Simulation summary

tetragonal Pd1 Ta2 (P4/nmm), +0.75% shear, axes [001] and [100] by r2SCAN+D3(BJ) → near-Fermi-level density of states (DOS, window half-width ≈ 0.2 eV) 0.771 states/eV per atom, strain energy per atom 0.278 meV/atom, shear stress component 0.715 GPa
Ta2W4Ru (R-3m) by HSE06 → near-Fermi-level density of states (DOS, window half-width ≈ 0.2 eV) 0.385 states/eV per atom